Simulation summary

α-quartz SiO2 in P3221, interstitial Pt, net spin 0 μB at charge +2 and 1 μB at charge +1
functional: r²SCAN
mass-weighted displacement ΔQ between the charge states (+2/+1): 6.24 amu^½ Å
largest displacement of an atom between the charge states (+2/+1): 0.43 Å

4H-carborundum, V_C-Si_C, 4H polytype, charge 0, on the C site with 4 Si at 1.89 Å and the C site with 4 Si at 1.88 to 1.90 Å, atom: Si with 3 C at 1.87 to 1.97 Å, 1.9 Å from the defect
functional: r²SCAN ΔSCF
remark: such values missed their lab check; the frozen core may make Si's shifts 10 to 20% too large
core-level Si 2p binding-energy shift (relative to the same site in the perfect crystal): -0.32 eV
core-level Si 2p binding-energy shift (relative to the mean over Si's sites in the perfect crystal): -0.30 eV
initial-state part of the Si 2p shift (relative to the same site in the perfect crystal): 0.24 eV
final-state (screening) part of the Si 2p shift (relative to the same site in the perfect crystal): -0.56 eV

interstitial H in amorphous Ga2O3, charge -1, with H bonded to Ga at 1.56 Å, and 2.47 Å from the nearest O
functional: r²SCAN
remark: a learned potential made the glass; this method's wavenumbers just missed their lab check
highest harmonic wavenumber of H: 1949 cm-1
Bader charge of H: -0.39 e

isolated slab with 5 metal-atom layers built from bulk P21/c Hf0.5Zr0.5O2 in the (-101) orientation, Hf and Zr ordered on alternating planes, unpassivated
functional: one-shot HSE06 on r²SCAN+rVV10 orbitals and geometries
remark: not checked against measurements
surface energy (mean of both faces): 1.41 J/m²
energy relative to the bulk monoclinic (P21/c) phase: 616.1 meV per cation

the reaction CH2NH* → CH2* + NH* on Si-terminated NiSi2(111)
functional: optB88-vdW//rev-vdW-DF2
remark: the same calculation in rev-vdW-DF2 missed its lab check
activation barrier from the adsorbed reactant: 1.53 eV
energy of the transition state relative to the gas-phase reactant: 0.09 eV

gas-phase dissociation ZnEt(NiPr2)⁺ → ZnEt + NiPr2⁺ (rearranged)
functional: ωB97M-V//ωB97X-D3(BJ)
remark: not checked against measurements
dissociation energy at 0 K: 1.16 eV

polar orthorhombic (Pca21) Hf0.5Zr0.5O2 with Al on 3.12% of the cation sites and Ta on 3.12% of the cation sites, stress-free, one quasi-random Hf15Zr15AlTaO64 cell, single domain, axis 1 the long one and 3 along the polarization as counted from fluorite
functional: r²SCAN
remark: not checked against measurements
piezoelectric constant e33: -1.51 C/m²
piezoelectric constant e31: -2.38 C/m²
piezoelectric constant e32: -1.78 C/m²
piezoelectric constant e15: -0.40 C/m²
piezoelectric constant e24: 0.72 C/m²

a regular Si-Si bond near the interface of nitrided SiO2 on Si(001), 1.2 Å into the Si from interface 1, total charge 0, reaction: Si-Si + H2O → Si-OH + H-Si
functional: RPBE + transition-state theory with a kT/h prefactor
remark: one path at one site in one model; not checked against measurements
log10 of the zero-point-corrected forward rate per second (at 125 °C): -9.8
log10 of the zero-point-corrected forward rate per second (at 400 °C): -0.3
log10 of the zero-point-corrected reverse rate per second (at 125 °C): -2.3
log10 of the zero-point-corrected reverse rate per second (at 400 °C): 4.1

gaseous Mn(EtCp)⁺, sextet, cation of: (ethylcyclopentadienyl)manganese
functional: ωB97X-D3(BJ)
zero-point energy: 3.828 eV

B1 MgO, (001) film at 0% biaxial strain, space group Fm-3m, pseudocubic axes a ≤ b, single domain at 0 K and fixed strain
functional: r²SCAN+rVV10 with PBEsol's Born charges and ε∞
remark: not checked against measurements; r2SCAN+rVV10 misses the rise in permittivity seen in real (Be,Mg)O films
mean static permittivity: 9.46
static permittivity normal to the film: 9.44
static permittivity along a: 9.46
static permittivity along b: 9.46
static permittivity along c: 9.44

clean amorphous InGaZnO4 with adsorbed AlCl3, not dissociated, surface concentration 0.86E14 cm-2
functional: r²SCAN+rVV10
remark: one small patch, and a learned potential made the glass
deformation energy of the surface: 1.14 eV
deformation energy of the adsorbate: 2.98 eV
interaction energy of the deformed adsorbate and surface: -8.03 eV
nonlocal dispersion term of the adsorption energy: -0.45 eV
zero-point energy change on adsorption: 0.04 eV
highest harmonic wavenumber of the adsorbate: 601 cm-1

gas-phase WHCl fragmenting into WH and atomic chlorine
functional: ωB97M-V//ωB97X-D3(BJ)
remark: not checked against measurements
bond dissociation energy at 0 K: 4.44 eV

Ru(0001) fully covered with fcc-site H, N atom (in C11H24HfN3, which has no bond to the surface; bonded to H, 2 C and Hf) of reacted HfCp(NMe2)3 (turned into C11H24HfN3 (with H from the slab, with no bond to the surface)), adsorbed at a surface density of 0.99 × 10¹⁴ per cm²
functional: r²SCAN ΔSCF on r²SCAN+rVV10 geometries
remark: its lab check passed, but had no case like this; other products may be lower; the hole is probably overscreened in this small cell; a charge-transfer final state, so the main line may lie higher
core-level N 1s binding energy (from the Fermi level, calibrated to one measured line): 400.90 eV

SiH2 adsorbed on a bare NiSi(010) slab, Pnma convention with the shortest lattice constant along b, coverage 0.89 per nm², reacted: split into SiH (on Ni and Si) and H (on Ni), 1 Si-H bond opened
functional: vdW-DF2
remark: not checked against measurements; the thin slab distorts; the surface is metastable, as it has a lower form; other products may be lower
reactive adsorption energy from the gas (negative if exothermic): -2.46 eV

Si–N bond cleavage by aqueous NH2O⁻ in the silicon nitride cluster model Si(NH2)2F-NHSiH3, associative attack at 1 molar etchant, with 3 more water molecules included explicitly
functional: ωB97M-V/C-PCM//B3LYP-D4
remark: this method missed its lab check; the change with temperature is unreliable; probably overstates the barrier, as another protonated group would leave first; ωB97M-V's Si-N barriers are far below those from measured etch rates
log10 of the Eyring rate per bond in s⁻¹ (80 °C, 1 mol/L of etchant): 4.4

hydrogen interstitial defect in a-Ga-Zn-O, Ga/Zn = 1/2, structure 3, 156 atoms per cell
functional: HISS
remark: a learned potential made the glass; not checked against measurements
transition level below conduction band (+1/-1, between each charge's most stable site, counting only the hydride at -1): -0.31 eV
transition level below conduction band (+1/-1, between each charge's most stable site): -0.31 eV